- CMoNZr in P4mm, tetragonal: PET-OMat-S (machine-learned potential) (remark: without LO-TO splitting) top zone-centre optical mode 659 cm⁻¹
- Sc3ZrAu2 in P4/mmm: GGA-PBEsol (remark: without LO-TO splitting) top zone-centre optical mode 237 cm⁻¹
- AlLaNi in C2/m, monoclinic: GGA-PBEsol (remark: without LO-TO splitting) top zone-centre optical mode 316 cm⁻¹
- Cr2Ge2NbZr in P4mm, tetragonal: PET-OMat-S (machine-learned potential) (remark: without LO-TO splitting) top zone-centre optical mode 298 cm⁻¹
- C5HfNb4 in R-3m, rhombohedral: SevenNet-l3i5 (machine-learned potential) (remark: without LO-TO splitting) top zone-centre optical mode 637 cm⁻¹
- CdCr2O6Sn in R3, rhombohedral: SevenNet-0 (machine-learned potential) (remark: without LO-TO splitting) top zone-centre optical mode 604 cm⁻¹
- HgMg5S4Se2 in P3m1, trigonal: SevenNet-0 (machine-learned potential) (remark: without LO-TO splitting) top zone-centre optical mode 337 cm⁻¹
- Au4In in I4/m, tetragonal: PET-OMAD-S (machine-learned potential) (remark: without LO-TO splitting) top zone-centre optical mode 132 cm⁻¹